First-principles data

crystal & system & theory & remark & result \\
\hline
zincblende SiC & interstitial manganese, defect charge +2, spin moment 5 μ$_B$, concentration 1·10²⁰ cm⁻³, neglecting scattering by free electrons and holes & PBEsol (partly with r2SCAN force constants) + T-matrix and Boltzmann transport & the same calculation in r2SCAN missed its lab check on dopants that give free carriers; the defect's scattering is probably a little low; leaves out scattering by the defect's spin or reorientation & defect contribution to the mean phonon scattering rate at 2 THz 0.42 ns⁻¹; defect contribution to the mean phonon scattering rate at 3 THz 2.7 ns⁻¹; defect contribution to the mean phonon scattering rate at 4 THz 12 ns⁻¹; defect contribution to the mean phonon scattering rate at 6 THz 170 ns⁻¹; defect contribution to the mean phonon scattering rate at 8 THz 140 ns⁻¹; defect contribution to the mean phonon scattering rate at 12 THz 110 ns⁻¹ \\
monoclinic Ga$_2$O$_3$ & interstitial nickel, defect charge +2, spin moment 2 μ$_B$, concentration 1·10²⁰ cm⁻³, neglecting scattering by free electrons and holes & r2SCAN + T-matrix and Boltzmann transport & this method missed its lab check on dopants that give free carriers; the defect's scattering is probably a little low; leaves out scattering by the defect's spin or reorientation; the longest shear waves are probably too slow & defect contribution to the mean phonon scattering rate at 1 THz 0.86 ns⁻¹ \\